Calculated properties

Compound  Space group  Case  Method  Result
orthorhombic Y2ZnN  Cmcm  -  PET-OMat-S (machine-learned potential)  Voigt–Reuss–Hill shear modulus 41.39 GPa; isotropic Young's modulus in the Voigt–Reuss–Hill (VRH) scheme 106.3 GPa; Voigt-Reuss-Hill Poisson ratio ν_VRH 0.284; longitudinal wave speed cL in a polycrystal 4.943 km/s; polycrystalline transverse sound velocity 2.714 km/s; Debye temperature (elastic) 337.6 K
tetragonal In3P2As  P-4m2  P-4m2 ordering, 44% unlike pairs  PET-OMAD-S (machine-learned potential)  Voigt–Reuss–Hill shear modulus 29.26 GPa; isotropic Young's modulus in the Voigt–Reuss–Hill (VRH) scheme 75.76 GPa; elastic modulus C11 107.4 GPa; elastic modulus C12 28.56 GPa; elastic modulus C13 48.79 GPa; elastic modulus C33 85.80 GPa